Calculated properties

When Zn substituting for Al (site 1 of 3) in LiCu3Al4O8 (space group C2) (1 in 8) is calculated with r²SCAN, the total magnetic moment per cell is 1 μB and the maximum local spin moment is 0.334 μB. When a Te substitutional on I (Te_I) in SnRbCsI6 (space group F-43m) (16.7% Te substitution) is calculated with PBE+D3 (remark: doubtful: the moment doesn't fit the electron count, so bands are partly filled on this k-mesh), the total magnetic moment per cell is 0.842 μB and the maximum local spin moment is 0.681 μB.